Computed values

| Compound | Case | Functional | Remark | ¹⁷O QCC (C_Q) [MHz] |
|---|---|---|---|---|
| a-InGaZnO4 at a low density of 5.24 g/cm³ | O atom (bonded to 1 In, 1 Ga and 1 Zn; 3.77 Å from the defect) at interstitial H (charge -1; as a hydroxyl; nearest metals Zn at 2.5 Å, In at 2.5 Å, In at 2.6 Å, Zn at 2.6 Å and In at 3.6 Å) | HSE06 on r2SCAN geometries | such values missed their lab check; a learned potential made the glass; metals trap two of the electrons, and in HSE06 such forms are almost never as stable as charge +1; includes a lasting rearrangement of the glass | 4.37 |
| a-InGaZnO (In:Ga:Zn = 1:1:2) | O atom (bonded to 1 Ga and 2 Zn; 3.20 Å from the defect) at an O vacancy (charge +2; the missing O was bonded to 2 Ga and 1 Zn; nearest metals Zn at 1.9 Å, Ga at 2.2 Å, Zn at 2.5 Å, Zn at 2.6 Å and Ga at 2.9 Å) | LAK on r2SCAN geometries | such values missed their lab check; a learned potential made the glass; includes a lasting rearrangement of the glass | 4.92 |